Calculated properties

formula & space group & functional & E$_f$ [eV atom⁻¹] \\
\hline
Ag$_2$Au$_4$Y & I4/mmm & SG4 & -0.37 \\
S$_7$Sn$_3$TeTi & P3m1 & rVV10 & -0.64 \\